triclinic K7SmIrTa7O24 (space group P1) was studied in r2SCANh, where its density equals 6.94 g/cm³ and its energy above competing phases equals 113 meV/atom. rhombohedral Li3GeSe3 (space group R-3) was studied in r2SCAN+rVV10, where its density equals 3.21 g/cm³, its energy above competing phases equals 97 meV/atom and its cohesive energy equals 3.38 eV/atom. tetragonal Na14Hg (space group P4_2/mnm) was studied in r2SCAN, where its density equals 1.65 g/cm³, its energy above competing phases equals 16 meV/atom, its cohesive energy equals 1.06 eV/atom and its states at Fermi level equals 0.46 per eV per atom. the cubic CsGe(211) surface (space group P-43n) was studied in r2SCAN, where its surface energy equals 0.26 J/m2.